Calculated properties

At the HSE12s level, ZnHgS2 (Pmc21) (remark: doubtful: it includes the strain energy of another functional's geometry) shows a formation energy referenced to the P63mc phases of ZnS and HgS of 10.27 meV atom⁻¹.